crystal; symmetry; functional; net magnetic moment [μB per atom]
Al8Cu3Co5; Pm-3m; r2SCAN meta-GGA; 0.06